First-principles data

* BaTiOF4 in No. 57, negative charge carriers (e⁻): r2SCAN + spin-orbit coupling (remark: The electrons are so heavy that they may hop rather than move in bands, which the calculation assumes) Seebeck coefficient at 600 K (doping 1e+18 per cm³) -779 μV/K, Seebeck coefficient at 600 K (doping 1e+19 per cm³) -580 μV/K, Seebeck coefficient at 600 K (doping 1e+20 per cm³) -381 μV/K, Seebeck coefficient at 600 K (doping 1e+21 per cm³) -176 μV/K
* LuCu2Si2 in No. 139: DFT-r2SCAN rms displacement along one axis at 0 K (Lu) 0.032 Å, rms displacement along one axis at 0 K (Cu) 0.043 Å, rms displacement along one axis at 0 K (Si) 0.046 Å
* AlAs3O9 in No. 9: DFT-r2SCAN (remark: signs depend on the cell's orientation) piezoelectric strain coefficient (d11) -0.5 pC/N, piezoelectric strain coefficient (d12) 1.0 pC/N, piezoelectric strain coefficient (d13) -0.2 pC/N, piezoelectric strain coefficient (d15) -0.3 pC/N, piezoelectric strain coefficient (d24) -3.0 pC/N, piezoelectric strain coefficient (d26) 1.2 pC/N
* Li3AsO4 in Pmn21, holes: HSE06 + spin-orbit coupling highest power factor over relaxation time (300 K) 11 ×10¹⁰ W/(m K² s), highest power factor over relaxation time (600 K) 16 ×10¹⁰ W/(m K² s), highest power factor over relaxation time (900 K) 16 ×10¹⁰ W/(m K² s)